Computed values

1. La₄Pt₂CuAg₅ (space group Fmm2): r²SCAN avg. distance from Ag to its 3 NNs 2.705 Å
2. Ba₄Ag₃AuSb₄ (space group C2): r²SCAN avg. distance from Ag to its 3 NNs 2.776 Å, avg. distance from Au to its 3 NNs 2.768 Å